Compound, Case, Functional, Remark, d_min(Ta–H) [angstrom], Largest bond length d(Ta–H) [angstrom], Minimum bond distance r_min(Ta–Ta) [angstrom], Maximum Ta–Ta bond length [angstrom], Surface–adsorbate Ta–Si bond length [angstrom]
pristine Ta(110), "surface Ta atom (bonded to 2 H and 10 Ta, and to Si of the adsorbate; 0.1 Å above the adsorbate-free surface's top heavy atom; one of 2 alike) beside reacted trisilylamine (split into H3NSi3 (on Ta) and 6 × H (on Ta)), coverage 0.81 × 10¹⁴ cm⁻²", r²SCAN+rVV10, other products may be lower, 1.99, 2.00, 2.78, 3.46, 2.52